Crystal & Case & Functional & Remark & Core-level Al 2p3/2 binding-energy shift (relative to Al bonded to 3 C in gaseous AlMe3) [eV] \\
\hline
hydroxylated α-Al$_2$O$_3$(0001) slab carrying 15.3 bridging OH groups per square nanometer of surface & Al atom (in CH4AlO; bonded to O and C, and to 2 O of the surface) of the adsorbed product of the step O-AlMe2* + H2O → O-AlMe(OH)* + CH4 (earlier: AlMe3 monomer binds at O-H and loses Me as CH4), coverage 0.73 per nm² & PBEsol ΔSCF on r2SCAN+rVV10 geometries & not checked against measurements; the product may have lower forms & -2.13 \\